Calculated properties

r2SCAN on HSE06 geometries predicts that substitutional Ni on the Sn site in cassiterite (SnO2) (charge -2, spin 1, about D2h symmetry, nucleus: Sn with 6 O at 1.99 to 2.09 Å, 3.67 Å from the atom with the most spin, mean of 4 alike) (remark: the isotropic part lacks core polarization) has an isotropic ¹¹⁹Sn hyperfine coupling constant A_iso of -28.4 MHz and an A_dip(¹¹⁹Sn) (A∥ = A_iso + 2A_dip) of -1.50 MHz.